{"formula": "the reaction Ta((CH3)3CN)(HN(CH3)2)(N(CH3)2)2(NH)* → Ta((CH3)3CN)(N(CH3)2)2(NH)* + HN(CH3)2* on N-terminated ε-TaN(10-11)", "xc": "RPBE//rev-vdW-DF2", "remark": "only an estimate, as no saddle converged", "activation barrier from the adsorbed reactant [eV]": 0.51}
{"formula": "the reaction SiHCl3* → SiHCl2* + Cl* on Ni-terminated δ-Ni2Si(100) (axes b < a < c) precovered with 13.4 Si per nm²", "case": "1.05 nm² cell", "xc": "optB88-vdW//rev-vdW-DF2", "remark": "the same calculation in rev-vdW-DF2 missed its lab check on clean surfaces' barriers", "activation barrier from the adsorbed reactant [eV]": 0.54, "energy of the transition state relative to the gas-phase reactant [eV]": -0.04}
{"formula": "bond-breaking step CH3CH(CH3)OH* → CH3CH(CH2)OH* + hydrogen adatom on ruthenium (0001) with a preadsorbed PF3 density of 2.9 nm⁻²", "case": "A = 1.02 nm²", "xc": "rev-vdW-DF2", "remark": "this method missed its lab check on clean surfaces' barriers", "activation barrier from the adsorbed reactant [eV]": 0.58, "energy of the transition state less that on the clean surface, both relative to the gas [eV]": -0.20}
{"formula": "the reaction Pt(CH3)3(Cp)* → Pt(cyclo[CCHCHCHCH])(CH3)3* + H* on Si-terminated PtSi(011) (axes b < a < c) precovered with 17.7 Pt per nm²", "case": "1.58 nm² cell", "xc": "optB88-vdW//rev-vdW-DF2", "remark": "the same calculation in rev-vdW-DF2 missed its lab check on clean surfaces' barriers; an adsorbed state may be short-lived; the surface itself rearranges", "activation barrier from the adsorbed reactant [eV]": 0.99}
{"formula": "the reaction Ir(cyclo[CH2CHCHCHCHCH])* → Ir* + cyclo[CH2CHCHCHCHCH]* on Ir(100)", "xc": "optB88-vdW//rev-vdW-DF2", "remark": "the same calculation in rev-vdW-DF2 missed its lab check; an earlier saddle may be higher", "activation barrier from the adsorbed reactant [eV]": 0.75}
{"formula": "the reaction Mo((CH3)3CN)2(N(CH3)2)2* → Mo((CH3)3CN)2(CH3NCH2)(N(CH3)2)* + H* on Mo(110) precovered with 14.3 Al per nm²", "case": "1.75 nm² cell", "xc": "rev-vdW-DF2", "remark": "this method missed its lab check on clean surfaces' barriers", "activation barrier from the adsorbed reactant [eV]": 1.16, "energy of the transition state relative to the gas-phase reactant [eV]": -0.92, "energy of the transition state less that on the clean surface, both relative to the gas [eV]": 3.35}
{"formula": "the reaction CH2* → CH* + H* on Co/Si-terminated CoSi2(110)", "xc": "r²SCAN+rVV10//rev-vdW-DF2", "remark": "the same calculation in rev-vdW-DF2 missed its lab check; a much lower path may exist", "activation barrier from the adsorbed reactant [eV]": 1.42}
{"formula": "elementary step CH2CCH* → CHCCH* + H* at the N/Ti-terminated (100) surface of TiN", "xc": "optB88-vdW//rev-vdW-DF2", "remark": "the same calculation in rev-vdW-DF2 missed its lab check", "activation barrier from the adsorbed reactant [eV]": 1.97}
{"formula": "the reaction Ni(acac)2* → Ni(acac)* + acac* on Ni/Si-terminated NiSi(111) precovered with 3.9 CH3 per nm²", "case": "1.54 nm² cell, acac: acetylacetonate", "xc": "rev-vdW-DF2", "remark": "this method missed its lab check on clean surfaces' barriers; the path may rise further; a lower path may have been missed; only an estimate, as no saddle converged; DFT didn't follow the whole path", "activation barrier from the adsorbed reactant [eV]": 0.37}
{"formula": "the reaction CH2NH* → CHNH* + H* on Al-terminated Ni2Al3(10-11)", "xc": "optB88-vdW//rev-vdW-DF2", "remark": "the same calculation in rev-vdW-DF2 missed its lab check", "activation barrier from the adsorbed reactant [eV]": 0.77, "energy of the transition state relative to the gas-phase reactant [eV]": -1.91}
{"formula": "elementary step *SiF2I2 → *SiFI2 + *F on tetragonal-phase MoSi2(110) with mixed Mo/Si termination", "xc": "rev-vdW-DF2", "remark": "this method missed its lab check; the barrier may be too low, as DFT didn't follow the whole path", "activation barrier from the adsorbed reactant [eV]": 0.75, "energy of the transition state relative to the gas-phase reactant [eV]": -1.42}
{"formula": "reaction Sc(acac)3* → Sc(acac)2* + acac* on Al/Sc-terminated Al3Sc(111) precovered with 4.9 CH3 per nm²", "case": "2.03 nm² cell, acac: acetylacetonate", "xc": "rev-vdW-DF2", "remark": "this method missed its lab check on clean surfaces' barriers; DFT didn't follow the whole path", "activation barrier from the adsorbed reactant [eV]": 0.99, "energy of the transition state relative to the gas-phase reactant [eV]": -0.46}
{"formula": "the reaction Hf(NH2)Br2* → Hf(NH)Br2* + H* on Hf/N-terminated HfN(100)", "xc": "rev-vdW-DF2", "remark": "this method missed its lab check; the barrier may be too low, as DFT didn't follow the whole path", "activation barrier from the adsorbed reactant [eV]": 0.64}
{"formula": "reaction Ir(cyclo[CCHCHCHCH])* → Ir* + cyclo[CCHCHCHCH]* on Si-terminated IrSi(011) (axes b < a < c) precovered with 15.3 Si per nm²", "case": "A = 1.57 nm²", "xc": "rev-vdW-DF2", "remark": "this method missed its lab check on clean surfaces' barriers; an adsorbed state may be short-lived; the saddle has no imaginary mode on a rigid slab; the layer is metastable", "activation barrier from the adsorbed reactant [eV]": 1.08}
{"formula": "decomposition of surface-bound HCHO to surface-bound CH2 and oxygen adatom on Rh(100)", "xc": "rev-vdW-DF2", "remark": "this method missed its lab check", "activation barrier from the adsorbed reactant [eV]": 1.05, "energy of the transition state relative to the gas-phase reactant [eV]": -0.47}
{"formula": "reaction Cu(P(CH3)3)(acac)* → Cu(acac)* + P(CH3)3* on Al-terminated θ-CuAl2(001) precovered with 15.9 Al per nm²", "case": "1.83 nm² cell, acac: acetylacetonate", "xc": "RPBE//rev-vdW-DF2", "remark": "an adsorbed state may be short-lived; the top lies below the separated reactants or products", "activation barrier from the adsorbed reactant [eV]": -0.07}
{"formula": "the reaction TiCpCl3* → TiCpCl2* + Cl* on Si-terminated C54-TiSi2(111) precovered with 3.3 (Cp) per nm²", "case": "1.82 nm² cell", "xc": "r²SCAN+rVV10//rev-vdW-DF2", "remark": "the same calculation in rev-vdW-DF2 missed its lab check on clean surfaces' barriers; only an estimate, as no saddle converged", "activation barrier from the adsorbed reactant [eV]": 1.00, "energy of the transition state relative to the gas-phase reactant [eV]": 0.33}
{"formula": "O loss from MoO2Br2* to give MoOBr2* and O* on the Si-terminated (110) facet of Mo3Si already carrying 8.9 Si adatoms per nm²", "case": "A = 1.35 nm²", "xc": "RPBE//rev-vdW-DF2", "activation barrier from the adsorbed reactant [eV]": 0.20, "energy of the transition state relative to the gas-phase reactant [eV]": -0.71, "energy of the transition state less that on the clean surface, both relative to the gas [eV]": -0.09}
{"formula": "the reaction AlCl3* → AlCl2* + Cl* on Al/Ir-terminated IrAl(110) precovered with 2.9 CH2CHCH2 per nm²", "case": "1.02 nm² cell", "xc": "rev-vdW-DF2", "remark": "this method missed its lab check on clean surfaces' barriers; the saddle has no imaginary mode on a rigid slab", "activation barrier from the adsorbed reactant [eV]": 0.50, "energy of the transition state relative to the gas-phase reactant [eV]": -1.98}
{"formula": "CHNC(CH3)NC(a) → CH3C(N)NC(a) + CH(a), RuAl(110), Al/Ru termination", "xc": "optB88-vdW//rev-vdW-DF2", "remark": "the same calculation in rev-vdW-DF2 missed its lab check", "activation barrier from the adsorbed reactant [eV]": 1.13}
{"formula": "SiHCl3* → SiHCl2* + Cl*, Co/Si-terminated CoSi(100), 0.6 iPr-dad nm⁻² precoverage", "case": "1.56 nm² cell, iPr-dad: 1,4-diisopropyl-1,4-diazabutadiene", "xc": "optB88-vdW//rev-vdW-DF2", "remark": "the same calculation in rev-vdW-DF2 missed its lab check on clean surfaces' barriers", "activation barrier from the adsorbed reactant [eV]": 0.52, "reverse activation barrier from the separately adsorbed products [eV]": 0.75, "energy of the transition state relative to the gas-phase reactant [eV]": -1.30}
{"formula": "elementary step SiFI* → SiI* + F* at the Si/Ti-terminated (0001) surface of Ti5Si3", "xc": "RPBE//rev-vdW-DF2", "remark": "the program warned about an electronic state; the barrier may be too low, as DFT didn't follow the whole path", "activation barrier from the adsorbed reactant [eV]": 0.28}
{"formula": "the reaction SiI2(CH3)2* → SiI2CH3* + CH3* on Cu(111)", "xc": "rev-vdW-DF2", "remark": "this method missed its lab check; the path may rise further; only an estimate, as no saddle converged; further bonds break past the saddle; the top lies below the separated reactants or products", "activation barrier from the adsorbed reactant [eV]": 0.36, "energy of the transition state relative to the gas-phase reactant [eV]": -0.39}
{"formula": "the reaction CHC(O)CCHCHC* → CCHCHCCO* + CH* on Pt(111)", "xc": "RPBE//rev-vdW-DF2", "activation barrier from the adsorbed reactant [eV]": 0.96}
{"formula": "the reaction RhCl(CO)2* → RhCl(CO)* + CO* on Al/Rh-terminated RhAl(110) precovered with 3.0 CH3CH(CH2)CH3 per nm²", "case": "1.01 nm² cell", "xc": "rev-vdW-DF2", "remark": "this method missed its lab check on clean surfaces' barriers", "activation barrier from the adsorbed reactant [eV]": 0.35, "energy of the transition state relative to the gas-phase reactant [eV]": -2.81, "energy of the transition state less that on the clean surface, both relative to the gas [eV]": 0.34}
{"formula": "the reaction SiBr3* → SiBr2* + Br* on Sc/Si-terminated ScSi(010) (axes c < a < b)", "xc": "rev-vdW-DF2", "remark": "this method missed its lab check; further bonds break past the saddle", "activation barrier from the adsorbed reactant [eV]": 0.04}
{"formula": "the reaction WO2Cl2* → WOCl2* + O* on Si-terminated tetragonal WSi2(112) precovered with 5.6 I per nm²", "case": "1.24 nm² cell", "xc": "RPBE//rev-vdW-DF2", "remark": "the surface itself rearranges; the layer rearranges into a lower form than its reference; an adsorbed state may be short-lived; counts from the reactant's rearranged layer; the top may be too high, as its layer is in a higher form than the reactant's; may include a further rebuilding of the surface; the reactant is unbound in this method, so this means little", "activation barrier from the adsorbed reactant [eV]": 0.71}
{"formula": "Al(CH2CHCH2)Cl_ads → Al(CH2CHCH2)_ads + Cl_ads on aluminum-terminated NiAl(100)", "xc": "r²SCAN+rVV10//rev-vdW-DF2", "remark": "the same calculation in rev-vdW-DF2 missed its lab check", "activation barrier from the adsorbed reactant [eV]": 0.35}
{"formula": "Al(C2H5)I* dissociating to AlI* + C2H5* on Al/Cu-terminated η2 CuAl(001) in the b < c < a axis convention", "xc": "optB88-vdW//rev-vdW-DF2", "remark": "the same calculation in rev-vdW-DF2 missed its lab check", "activation barrier from the adsorbed reactant [eV]": 0.66}
{"formula": "reaction RuCl* → Ru* + Cl* on Ru/Si-terminated CsCl-type RuSi(110) precovered with 14.4 Si per nm²", "case": "A = 0.97 nm²", "xc": "rev-vdW-DF2", "remark": "this method missed its lab check on clean surfaces' barriers; an adsorbed state may be short-lived; the surface itself rearranges", "activation barrier from the adsorbed reactant [eV]": 0.05}